Simulation summary

orthorhombic titanium nickel germanide TiNiGe₂ (Pmn2₁), (010)-oriented surface, 11.8 Å thick by r2SCAN meta-GGA -> work function 4.05 eV
CuCrSe2 (R3m), (11-20) surface, 5.5 Å film by DFT (PBEsol) -> work function 4.96 eV
monoclinic copper iron chloride CuFeCl₄ (C2/m), isolated sheet, thickness of 2 layers by DFT-LDA -> work function 6.21 eV
orthorhombic Co₂P, (010)-oriented surface, 5.2 Å thick by DFT (PBEsol) -> work function 4.96 eV
orthorhombic tungsten iridium oxide WIrO₄ (Cmmm), (100)-oriented surface, 9.9 Å thick by r2SCAN meta-GGA -> work function 5.73 eV
tetragonal lithium titanium oxide LiTiO₂ (P4/mmm), (110)-oriented surface, 10.5 Å thick by DFT (PBE) -> work function 2.34 eV
hexagonal LaRu₃SiSb (P6̄m2), (112̄0)-oriented surface, 11.5 Å thick by DFT (PBE) -> work function 4.04 eV
Pd4S (P-421c), (001) surface, 8.3 Å film by r2SCAN meta-GGA -> work function 4.73 eV